DFT results

| crystal | case | theory | remark | result |
|---|---|---|---|---|
| H-covered 4H-SiC(0001) | band of the Si-H stretch of SiH bonded to three C (one mode per cell) at the reacting site before the step SiH3(g) + H* → SiH4(g) (at a surface Si atom), cell covering 1.0 square nanometres | DFT (PBEsol) | not checked against measurements; rough, from few k-points | infrared intensity (per cell, summed over both in-plane directions) 0.0 km/mol |
| adsorbed cyclo[CH(SiI<sub>2</sub>)CHCHCHCH] on the Si-terminated PtSi(011) surface (axes b < a < c) | - | r2SCAN+rVV10//rev-vdW-DF2 | the same calculation in rev-vdW-DF2 missed its lab check | formation energy (against HI(g), SiH4(g), CH4(g) and H2(g)) 2.21 eV |